{"compound": "bis(1-dimethylamino-2-propoxo)nickel adsorbed on α-cristobalite SiO2(101) with 4.9 single silanols per nm²", "system": "coverage 0.61 per nm², intact", "method": "r2SCAN+rVV10", "remark": "this method missed its lab check", "adsorption energy (negative if bound) [eV]": -1.80}
{"compound": "RuO4 at the mono-H-terminated Si(111) surface, one H per topmost Si", "system": "coverage 0.87 per nm², intact", "method": "r2SCAN+rVV10", "remark": "not checked against measurements; at best metastable, as a reacted form is lower in r2SCAN+rVV10; a bond of the surface opens", "adsorption energy (negative if bound) [eV]": -2.60}
{"compound": "Zn(acac)2 adsorbed on α-Al2O3(0001), hydroxylated to 15.3 bridging OH per nm²", "system": "coverage 0.73 per nm², intact", "method": "RPBE-D3//r2SCAN+rVV10", "remark": "not checked against measurements", "adsorption energy (negative if bound) [eV]": -2.00}
{"compound": "acetylacetone (enol) adsorbed on bare monoclinic HfO2(-111)", "system": "coverage 0.76 per nm², intact", "method": "r2SCAN+rVV10", "remark": "at best metastable, as a reacted form is lower in r2SCAN+rVV10", "adsorption energy (negative if bound) [eV]": -2.18}